Calculated properties

aqueous cleavage of the B-N bond of B(OH)2-NHB(NH2)2 (a cluster model of boron nitride) by water (helped by H3PO4), plus 3 explicit H2O, etchant conc. 1 M, proceeding associatively
functional: ωB97M-V/SMD//B3LYP-D4
remark: this method missed its lab check
Gibbs energy barrier at 25 °C (largest rise from the reactants or any minimum reached first): 45.0 kJ/mol
log10 of the Eyring rate per bond in s⁻¹ (25 °C, 1 mol/L of etchant): 4.9
log10 of the second-order Eyring rate constant per bond in L mol⁻¹ s⁻¹ (25 °C, dilute limit): 5.8

aqueous-phase Si-O bond-breaking reaction between the NH2O⁻ anion and Si(OH)3-OH, plus 3 explicit H2O, etchant conc. 1 M, proceeding associatively
functional: r²SCAN-D4/SMD//B3LYP-D4
remark: this method missed its lab check
Gibbs energy barrier at 25 °C (largest rise from the reactants or any minimum reached first): 72.9 kJ/mol
log10 of the Eyring rate per bond in s⁻¹ (25 °C, 1 mol/L of etchant): 0.0

aqueous oxidation of the Si-Si bond of SiH3-SiH3 (a cluster model of silicon) by H2O2 with F⁻, microsolvated by 3 additional waters, 1 M etchant with its components preassociated, oxidation via a stepwise route
functional: ωB97M-V/SMD//B3LYP-D4
remark: this method missed its lab check
Gibbs energy barrier at 25 °C (largest rise from the reactants or any minimum reached first): 101.5 kJ/mol
log10 of the Eyring rate per bond in s⁻¹ (25 °C, 1 mol/L of preassociated etchant): -5.0

Ti-N bond-breaking reaction in wet etching of an oxidized titanium nitride surface (modeled as the cluster Ti(OH)3-NH2) by aqueous HF2⁻, plus 3 explicit H2O, etchant conc. 1 M, route beginning with attachment of the incoming group to the metal
functional: ωB97M-V/C-PCM//B3LYP-D4
remark: this method missed its lab check; the metal has fewer neighbors than in many solids, so may react far more easily than its film; the metal may hold too few waters; ωB97M-V's barriers on metals are below measured ones
Gibbs energy barrier at 25 °C (largest rise from the reactants or any minimum reached first): 17.1 kJ/mol
log10 of the Eyring rate per bond in s⁻¹ (25 °C, 1 mol/L of etchant): 9.8